Calculated properties

Hf8Sn (space group I4/mmm, no. 139) / GGA-PBEsol / bulk elastic modulus 111 GPa
Si2CSn (space group Fmm2, no. 42) / GGA-PBEsol / bulk elastic modulus 100 GPa
FeIr5 (space group Cm) / MACE-MPA-0 (machine-learned potential) / bulk elastic modulus 320 GPa
CaInN (space group P4/nmm, no. 129) / GGA-PBEsol / bulk elastic modulus 77 GPa
Sc2Pd2Ge3 (space group Cmcm, no. 63) / GGA-PBEsol / bulk elastic modulus 124 GPa
Ti2Ta2Ru3Cu (space group R3m) / GGA-PBEsol / bulk elastic modulus 232 GPa
LiLuS2 (space group R-3m, no. 166) / HSE06 / bulk elastic modulus 53 GPa
Al5NP3As (space group Imm2, no. 44) / PET-OMat-S (machine-learned potential) / bulk elastic modulus 90 GPa
Fe5CoNi4 (space group P4/m, no. 83) / SevenNet-l3i5 (machine-learned potential) (remark: doubtful: it relaxed to a cell whose proportions differ from the given one's by over 8%) / bulk elastic modulus 217 GPa
InGaAl3Sb5 (space group R3m, no. 160) / MACE-MPA-0 (machine-learned potential) / bulk elastic modulus 48 GPa
Ti2RhNiSb2 (space group R3m, no. 160) / GGA-PBEsol / bulk elastic modulus 147 GPa
NaPSe3 (space group P-1) / GGA-PBEsol / bulk elastic modulus 17 GPa